Calculated properties

r2SCAN+D3(BJ) predicts that Pt2HfSe5Te [P3m1, trigonal] (-1.6% biaxial strain parallel to (0001)) has a lattice constant a of 3.716 Å, a unit cell dimension c of 17.66 Å, a calculated density of 8.582 g cm⁻³, a mean NN distance of 2.578 Å, a shortest bond length from Hf to its first coordination sphere of 2.658 Å and a distance from hafnium to the furthest atom in its first coordination sphere of 2.663 Å.